First-principles data

| Crystal | Symmetry | System | Theory | Remark | Result |
|---|---|---|---|---|---|
| Cd3Be3Se4Te2 | P3m1, #156 | - | DFT-HSE06 | - | formation energy from the elements -0.6 eV/atom |
| BiSb3S4Te2 | Pm, #6 | - | optB86b-vdW | doubtful: the cell and its end members may not have kept one structure | energy of mixing ΔE_mix (reference states: Bi2S2Te and Sb2S2Te, both in space group R-3m) -2.507 meV/atom |
| PbHgSSe | P3m1 | - | PET-OMat-S (machine-learned potential) | - | V/N 30 Å3/atom |
| ZrNbP2 | R3m, #160 | - | SCAN | - | V/N 17 Å3/atom |
| Na2GeBrCl3 | Amm2 | - | DFT-HSE06 | - | highest zone-center phonon frequency of the computed cell 211.4 cm⁻¹ |
| HfIrGa | F-43m | - | DFT (LDA) | - | lowest zone-center optical phonon frequency (negative if imaginary) 135.4 cm⁻¹ |
| Ta5Nb3 | P4/mmm, #123 | - | DFT-PBEsol | - | bulk resistivity at room temperature 16 micro-ohm cm |
| Zr3GeO8 | I-42m, #121 | biaxially strained by -2% in the (110) plane | DFT-r2SCAN | - | relative change in the (110) interplanar spacing 1.645 % |